Compound  Space group  Method  Bulk modulus [GPa]
tavorite Fe(SO$_{4}$)F  C2/c, no. 15  r2SCAN+U  65